DFT results

r²SCAN predicts that Ga₂Ni₃V in No. 123 has a bulk modulus of 182 GPa.
r²SCAN+rVV10 gives CsYCdBr6 in P312 a bulk modulus of 14 GPa.
r²SCAN predicts that As₂Mg₂Ni in No. 194 has a bulk modulus of 85 GPa.
r²SCAN predicts that B₃H₂Na₃O₇ in No. 62 has a bulk modulus of 56 GPa.